{"compound": "OH-terminated amorphous SiO₂ (4.1 OH nm⁻²)", "system": "tetraisopropoxohafnium adsorbed on a full inhibitor layer of bis(dimethylamino)dimethylsilane (bound by SiMe2(NMe2)2 + H* → SiC4H12N* + C2H7N; 2.1 per nm²), less one molecule per cell,, simulation cell cross-section 1.45 nm²", "method": "optB88-vdW//r²SCAN+rVV10", "remark": "not checked against measurements; crowded by its periodic images; one patch of a glass that a learned potential made; the reference layer relaxed to a lower form; the slab has a lower form", "non-dissociative adsorption energy (negative if bound) [eV]": -1.63}
{"compound": "low-density non-crystalline InGaZnO₄ (mass density 4.75 g/cm³)", "system": "Zn atom (bonded to 4 O; 3.60 Å from the defect) at an O vacancy holding one H (charge +1; as H on metal; the missing O was bonded to 1 In, 1 Ga and 1 Zn; nearest metals In at 2.0 Å, Zn at 2.0 Å, Ga at 3.4 Å, In at 3.6 Å and Zn at 4.1 Å)", "method": "r²SCAN", "remark": "such values missed their lab check; a learned potential made the glass", "⁶⁷Zn quadrupole coupling C_Q (eQV_zz/h) [MHz]": 17.5, "EFG asymmetry parameter η": 0.56}
{"compound": "GaN (gallium nitride)", "system": "Rhᵢ, total spin moment of 1 μB in the 0 charge state and 0 μB in the -1 charge state, with a metastable structure in the 0 charge state", "method": "HSE06", "remark": "such energies were too low in their lab check", "vertical emission energy for radiative capture of an electron by the defect in charge state 0 [eV]": 0.14, "Franck-Condon photoionization energy for electron release from charge -1 [eV]": 1.26, "vertical luminescence energy for valence-band hole capture, initial defect charge -1 [eV]": 1.96, "vertical optical ionization energy, hole to the valence band, initial charge state 0 [eV]": 3.07}
{"compound": "rutile tin dioxide", "system": "C_O, charge -1, spin 1/2, about C2v symmetry, nucleus: O with 3 Sn at 2.07 Å, 3.42 Å from the atom with the most spin, mean of 2 alike", "method": "PBEsol on HSE06 geometries", "isotropic ¹⁷O hyperfine constant A_iso [MHz]": -1.59, "uniaxial hyperfine constant b of the oxygen-17 nucleus (A∥ = a + 2b) [MHz]": -1.33, "electric quadrupole interaction constant eQV_zz/h of O-17 [MHz]": 6.44, "local spin population from Voronoi analysis [electrons]": 0.010}
{"compound": "Zr(NEtMe)4 adsorbed on Si0.5Ge0.5(100)-(2×1), with one H on each dimer atom", "system": "coverage 0.41 per nm², intact", "method": "r²SCAN+rVV10", "remark": "one random arrangement of the alloy", "surface distortion energy [eV]": 0.01, "E_def(adsorbate) [eV]": 0.05, "E_int between the deformed adsorbate and surface [eV]": -0.81, "Ec^nl contribution to E_ads [eV]": -0.63}
{"compound": "monoclinic zirconium dioxide", "space_group": "P2₁/c", "system": "Li_Zr, total spin moment of 1 μB in the -2 charge state and 0 μB in the -3 charge state", "method": "r²SCAN", "remark": "one charge is never the lowest (negative U); the host also self-traps holes; such energies were too low in their lab check", "vertical optical ionization energy, hole to the valence band, initial charge state -2 [eV]": 1.86}
{"compound": "free pair of neutral boron and sodium atoms", "system": "lowest-lying state found, central collision (b = 0), energy in the centre-of-mass frame", "method": "scalar-relativistic MP2", "remark": "not checked against measurements", "turning-point distance for a collision energy of 1 eV [Å]": 1.747, "turning-point distance for a collision energy of 3 eV [Å]": 1.521, "turning-point distance for a collision energy of 10 eV [Å]": 1.165, "turning-point distance for a collision energy of 30 eV [Å]": 0.852, "turning-point distance for a collision energy of 100 eV [Å]": 0.603, "turning-point distance for a collision energy of 300 eV [Å]": 0.4164}
{"compound": "gas-phase reaction SnMe(NMe2)3 → Sn(NMe2)3 + Me", "method": "a collision-limit estimate on ωB97M(2)//PBE0-D3(BJ)", "remark": "not checked against measurements", "log10 of an upper bound on the high-pressure rate constant in s⁻¹ at 200 °C": -11.6, "log10 of an upper bound on the high-pressure rate constant in s⁻¹ at 300 °C": -6.4, "log10 of an upper bound on the high-pressure rate constant in s⁻¹ at 400 °C": -2.8}